Calculated properties

With TM, we obtain for a SiSn(001) slab (Fmmm) (21.9-Å-thick slab passivated with hydrogen) a work function of 4.11 eV.
Calculations on VNiPtSi3 (I212121) with AM05 (remark: doubtful: it includes the strain energy of another functional's geometry) yield a formation energy per atom of -0.43 eV per atom.
With hybrid DFT (HSE06), we obtain for WCr (Imma) a D(E) averaged from about 0.2 eV below to about 0.2 eV above E$_F$ of 0.366 states/eV per atom and an average electron speed at the Fermi level of 7.283 10⁵ m/s.
Calculations on Ni$_3$Cu$_2$Ga (Cmmm) with HSEsol+SOC yield a theoretical electronic band gap of 0.00 eV.
With TASK, we obtain for wurtz-stannite Cu$_2$MnSiSe$_4$ a maximum local spin moment of 4.531 μB.
Calculations on Zn incorporated on the In sublattice in Zr$_2$PdCu$_3$In$_2$ (P$\bar{4}$m2) (1/8 substitution) with hybrid DFT (HSE06) yield a substitution energy of 0.31 eV.
Calculations on the (100) surface of Cr2MnZnF8 (C2/m) (10.2 Å film) with r2SCAN+rVV10 (remark: not the ground state; doubtful: it includes the strain energy of another functional's geometry) yield an E$_{surf}$ of 0.81 J/m2.
Calculations on orthorhombic Np with r2SCAN+SOC yield a D(E) averaged from about 0.2 eV below to about 0.2 eV above E$_F$ of 2.236 states/eV per atom.